Computed values

formula	symmetry	system	functional	remark	result	expt.
rhombohedral KB2BiO6	R-3	-	DFT-LDA	-	average ε∞ 3.808; mean long-wavelength refractive index 1.952; ne − no -0.472	-
monoclinic Nb2Ca2O7	C2/m	-	HLE16	-	average ε∞ 3.261; mean long-wavelength refractive index 1.806	Nb2Ca2O7 (P21): refractive index = 2.17 (single crystal, greatest principal value)
monoclinic ZnLiNaGeSe4	Pc	-	r2SCAN meta-GGA	-	average ε∞ 5.079; mean long-wavelength refractive index 2.254	-
rhombohedral BiZn2ScO6	R3	-	DFT (PBEsol)	doubtful	average ε∞ 5.798; mean long-wavelength refractive index 2.408	-
orthorhombic CaO3	Aea2	-	AK13	-	average ε∞ 2.740; mean long-wavelength refractive index 1.655	-
CaFe2O4-type In2SrO4	-	-3% equibiaxial strain in (010), other strain components zero	r²SCAN+D3(BJ)	-	average ε∞ 4.123; mean long-wavelength refractive index 2.031	-
monoclinic Ta2ZnO6	C2	-	HLE16	-	average ε∞ 4.040; mean long-wavelength refractive index 2.010	-
tetragonal NbLaO4	-	-	r²SCAN+D3(BJ)	-	average ε∞ 4.328; mean long-wavelength refractive index 2.080; ne − no -0.049	NbLaO4 (fergusonite, C2/c): refractive index = 2.077 (single crystal, least principal value)
tetragonal AlCuS2	P-4m2	-	DFT (PBEsol)	-	average ε∞ 6.831; mean long-wavelength refractive index 2.614	AlCuS2 (chalcopyrite, I-42d): refractive index = 2.4
SrScAgTe3	Cmcm	-	r2SCAN meta-GGA	doubtful	average ε∞ 9.425; mean long-wavelength refractive index 3.070	-
tetragonal CdRbF2Br	P4mm	-	r2SCAN meta-GGA	-	average ε∞ 2.509; mean long-wavelength refractive index 1.584; ne − no 0.065	-
zincblende AlAs	F-43m	ε_[110] = -3%, uniaxial	AK13	-	average ε∞ 7.351; mean long-wavelength refractive index 2.711	unstrained AlAs (F-43m): refractive index = 3.1 (at 676.6 nm); unstrained AlAs (zincblende, F-43m): electronic permittivity = 8.18
NaLi4NBr2	R-3m	-	r²SCAN+D4	-	average ε∞ 3.558; mean long-wavelength refractive index 1.886; ne − no 0.001	-
cubic AgBC4N4	P-43m	ε_[001] = -3%, uniaxial	DFT-LDA	-	average ε∞ 2.534; mean long-wavelength refractive index 1.592; ne − no -0.020	-
CdLuNO	Pmma	-	r²SCAN+D4	doubtful	average ε∞ 5.588; mean long-wavelength refractive index 2.364	-
LiCdGaTe3	Cm	-	r2SCAN meta-GGA	doubtful	average ε∞ 7.052; mean long-wavelength refractive index 2.656	-